Computed values

We ran HSE06 on Na3HClF (space group C2/m) (remark: doubtful: the cell and its end members may not have kept one structure) and found that its energy of mixing from Na3HF2 and Na3HCl2 in the P-3m1 structure is 52.86 meV/atom. We ran r2SCAN+D3(BJ) on Na$_6$H$_2$ClF$_3$ (space group Cm, monoclinic) (remark: doubtful: it includes the strain energy of another functional's geometry) and found that its energy of mixing from Na3HF2 and Na3HCl2 in the P-3m1 structure is 41.93 meV/atom.